Calculated properties

Calculations on the strontium-tungsten pair ($\mathrm{Sr_{Hf}}$–$\mathrm{W_{Hf}}$) in monoclinic HfO$_{2}$ (charge +1, spin 1/2, about C1 symmetry, nucleus: Hf with 7 O at 2.02 to 2.24 Å, 3.08 Å from the atom with the most spin) with DD-PBE0 on HSE06 geometries (remark: this charge is never the stable one; the isotropic part lacks core polarization) yield a ¹⁷⁷Hf isotropic hyperfine parameter a$_{iso}$ of -7.40 MHz and a ¹⁷⁷Hf anisotropic hyperfine parameter b (A∥ = a + 2b) of -0.36 MHz. With DD-PBE0 on HSE06 geometries, we obtain for the aluminum-aluminum pair ($\mathrm{Al_{Zr}}$–$\mathrm{Al_{Zr}}$) in ordered Hf$_{0.5}$Zr$_{0.5}$O$_{2}$ (Pc, #7) (polar orthorhombic phase, Hf and Zr in alternate (001) planes, charge -1, spin 1/2, about C1 symmetry, nucleus: Hf with 7 O at 2.03 to 2.32 Å, 2.21 Å from the atom with the most spin) (remark: this charge is never the stable one; the isotropic part lacks core polarization) a ¹⁷⁷Hf isotropic hyperfine parameter a$_{iso}$ of -11.1 MHz and a ¹⁷⁷Hf anisotropic hyperfine parameter b (A∥ = a + 2b) of -0.36 MHz.